First-principles data

Task: estimate the r2SCAN+rVV10 result for Tl₂MnSiSe₄ (I4̄2m, no. 121).
Answer: nearest neighbours (Si–Se) 2.30 Å, nearest neighbours (Mn–Se) 2.56 Å and nearest neighbours (Tl–Tl) 3.24 Å

Task: estimate the DFT-r2SCAN result for NbMoGaC (P3̄m1, no. 164).
Answer: nearest neighbours (Mo–C) 2.12 Å, nearest neighbours (Nb–C) 2.18 Å and nearest neighbours (Mo–Ga) 2.74 Å

Task: estimate the r2SCAN+rVV10 result for C₁₂H₁₁ClN₄O₂Pd (C2/m, no. 12).
Answer: nearest neighbours (C–H) 1.08 Å, nearest neighbours (O–H) 1.20 Å, nearest neighbours (C–N) 1.30 Å, nearest neighbours (Pd–N) 1.99 Å and nearest neighbours (H–Cl) 2.75 Å

Q: What does DFT-r2SCAN give for Sr2MnPt3Ge4 (P-4m2)?
A: The nearest neighbours (Pt–Ge) is 2.52 Å, the nearest neighbours (Mn–Ge) is 2.57 Å and the nearest neighbours (Sr–Ge) is 3.34 Å.

Q: What does DFT-r2SCAN give for La₃AgAl₃Si₂ (P6̄2m, no. 189)?
A: The nearest neighbours (Ag–Al) is 2.81 Å, the nearest neighbours (Al–Si) is 2.86 Å and the nearest neighbours (La–Ag) is 3.03 Å.

Task: estimate the DFT-r2SCAN result for UPtGe (Imm2, no. 44).
Answer: nearest neighbours (Pt–Ge) 2.54 Å, nearest neighbours (U–Ge) 3.05 Å and nearest neighbours (U–Pt) 3.07 Å

Q: What does DFT-r2SCAN give for Ca₂RhRuO₆ (P2₁/c, no. 14)?
A: The nearest neighbours (Ru–O) is 1.96 Å, the nearest neighbours (Rh–O) is 2.03 Å and the nearest neighbours (Ca–O) is 2.28 Å.

Q: What does r2SCAN+rVV10 give for Rb₃Tl₂Br₅ (C2/m, no. 12)?
A: The nearest neighbours (Tl–Br) is 3.33 Å and the nearest neighbours (Rb–Br) is 3.35 Å.

Q: What does DFT-r2SCAN give for WCo₅Ga₄ (P4/mmm, no. 123)?
A: The nearest neighbours (Co–Ga) is 2.47 Å and the nearest neighbours (W–Co) is 2.62 Å.

Q: What does r2SCAN+U+rVV10 give for RbNaFeCl4 (P21)?
A: The nearest neighbours (Fe–Cl) is 2.30 Å, the nearest neighbours (Na–Cl) is 2.80 Å and the nearest neighbours (Rb–Cl) is 3.22 Å.

Task: estimate the DFT-r2SCAN result for La₂MnFe₂ (C2/m, no. 12).
Answer: nearest neighbours (Fe–Fe) 2.44 Å, nearest neighbours (Mn–Fe) 2.62 Å and nearest neighbours (La–Fe) 2.97 Å

Task: estimate the r2SCAN+rVV10 result for C₁₂H₁₄CoN₄O₅Se₂ (P1̄, no. 2).
Answer: nearest neighbours (O–H) 0.97 Å, nearest neighbours (C–H) 1.08 Å, nearest neighbours (C–N) 1.17 Å, nearest neighbours (O–N) 1.33 Å, nearest neighbours (C–C) 1.37 Å and nearest neighbours (C–Se) 1.77 Å

Task: estimate the DFT-r2SCAN result for Sr5Au2 (C2/c).
Answer: nearest neighbours (Sr–Au) 3.16 Å

Q: What does r2SCAN+rVV10 give for AgMnInTe₃ (Cm, no. 8)?
A: The nearest neighbours (Mn–Te) is 2.68 Å, the nearest neighbours (Ag–Te) is 2.76 Å and the nearest neighbours (In–Te) is 2.76 Å.

Q: What does DFT-r2SCAN give for Hf5TaRu6 (Immm)?
A: The nearest neighbours (Ta–Ru) is 2.75 Å and the nearest neighbours (Hf–Ru) is 2.76 Å.

Task: estimate the DFT-r2SCAN result for NiRh₂Al₄ (R3̄m, no. 166).
Answer: nearest neighbours (Rh–Al) 2.46 Å and nearest neighbours (Ni–Al) 2.58 Å

Q: What does r2SCAN+rVV10 give for La2ScZrSb4 (P2/m)?
A: The nearest neighbours (Sc–Sb) is 2.97 Å, the nearest neighbours (Zr–Sb) is 2.97 Å and the nearest neighbours (La–Sb) is 3.21 Å.

Task: estimate the r2SCAN+rVV10 result for RbEuSiS₄ (P2₁2₁2₁, no. 19).
Answer: nearest neighbours (Si–S) 2.10 Å, nearest neighbours (Eu–S) 2.84 Å and nearest neighbours (Rb–S) 3.30 Å

Task: estimate the DFT-r2SCAN result for LaCo₅ (Imma, no. 74).
Answer: nearest neighbours (Co–Co) 2.38 Å and nearest neighbours (La–Co) 2.84 Å

Task: estimate the DFT-r2SCAN result for ScMg2Au (Cmcm).
Answer: nearest neighbours (Mg–Au) 2.76 Å and nearest neighbours (Sc–Au) 2.85 Å

Task: estimate the DFT-r2SCAN result for EuPtH₆ (R3̄m, no. 166).
Answer: nearest neighbours (Pt–H) 1.63 Å and nearest neighbours (Eu–H) 2.63 Å

Task: estimate the DFT-r2SCAN result for PuRhH4 (Cmcm).
Answer: nearest neighbours (Rh–H) 1.72 Å and nearest neighbours (Pu–H) 2.38 Å

Q: What does DFT-r2SCAN give for Zr₅Sb₃N (P6₃/mcm, no. 193)?
A: The nearest neighbours (Zr–N) is 2.35 Å, the nearest neighbours (Zr–Zr) is 2.92 Å and the nearest neighbours (Zr–Sb) is 2.93 Å.

Task: estimate the DFT-r2SCAN result for Ti₄Ni₅Cu (P4/mmm, no. 123).
Answer: nearest neighbours (Ni–Cu) 2.49 Å and nearest neighbours (Ti–Ni) 2.52 Å

Q: What does DFT-r2SCAN give for RbEuTe₂O₈ (C2/c, no. 15)?
A: The nearest neighbours (Te–O) is 1.84 Å, the nearest neighbours (Eu–O) is 2.24 Å and the nearest neighbours (Rb–O) is 2.86 Å.

Q: What does DFT-r2SCAN give for Nb₆FeNi (I4/mmm, no. 139)?
A: The nearest neighbours (Nb–Fe) is 2.73 Å, the nearest neighbours (Nb–Ni) is 2.73 Å and the nearest neighbours (Nb–Nb) is 2.80 Å.

Q: What does DFT-r2SCAN give for RbPrHP3O10 (P-1)?
A: The nearest neighbours (H–O) is 1.02 Å, the nearest neighbours (P–O) is 1.49 Å, the nearest neighbours (Pr–O) is 2.42 Å and the nearest neighbours (Rb–O) is 2.85 Å.

Task: estimate the r2SCAN+rVV10 result for C₁₈H₁₄ClN₃ (P1̄, no. 2).
Answer: nearest neighbours (H–N) 1.02 Å, nearest neighbours (C–H) 1.08 Å, nearest neighbours (C–N) 1.33 Å, nearest neighbours (C–C) 1.38 Å and nearest neighbours (C–Cl) 1.75 Å

Q: What does r2SCAN+U give for Li₃Fe₂TiO₆ (P1̄, no. 2)?
A: The nearest neighbours (Ti–O) is 1.95 Å, the nearest neighbours (Fe–O) is 2.02 Å and the nearest neighbours (Li–O) is 2.06 Å.

Q: What does DFT-r2SCAN give for Cu₃Ag (Cmmm, no. 65)?
A: The nearest neighbours (Cu–Cu) is 2.38 Å and the nearest neighbours (Cu–Ag) is 2.65 Å.

Q: What does r2SCAN+U give for K₂InPuCl₆ (P2₁/c, no. 14)?
A: The nearest neighbours (Pu–Cl) is 2.72 Å, the nearest neighbours (In–Cl) is 3.09 Å and the nearest neighbours (K–Cl) is 3.14 Å.

Task: estimate the DFT-r2SCAN result for KFeHfS₃ (P2₁/m, no. 11).
Answer: nearest neighbours (Fe–S) 2.31 Å, nearest neighbours (Hf–S) 2.54 Å and nearest neighbours (K–S) 3.17 Å